Computed values

According to r²SCAN+rVV10//rev-vdW-DF2, the reaction Si3H8* → SiH3SiH2* + SiH3* on Si-terminated C54-TiSi2(111) precovered with 8.8 Br per nm² (slab cell with a surface area of 1.36 nm²) (remark: not checked against measurements; the surface itself rearranges; the layer rearranges into a lower form than its reference; it may split as it lands; the layer rearranges into a higher form than its reference, and a lower one may exist; an adsorbed state may be short-lived; the layer has a lower arrangement that the search missed; the search may have missed a lower arrangement of the layer; may include a further rebuilding of the surface; the layer is metastable) has a reaction energy (each species adsorbed separately) of 1.23 eV. At the a collision-limit estimate on ωB97M(2)//PBE0-D3(BJ) level, the gas-phase reaction Fe(dmamp)3 → Fe(dmamp)2 + dmamp (dmamp: 1-dimethylamino-2-methyl-2-propoxo) (remark: not checked against measurements; a ground state's spin is unsure) shows a log10 of an upper bound on the high-pressure rate constant in s⁻¹ (200 °C) of -7.4, a log10 of an upper bound on the high-pressure rate constant in s⁻¹ (300 °C) of -2.3 and a log10 of an upper bound on the high-pressure rate constant in s⁻¹ (400 °C) of 1.3.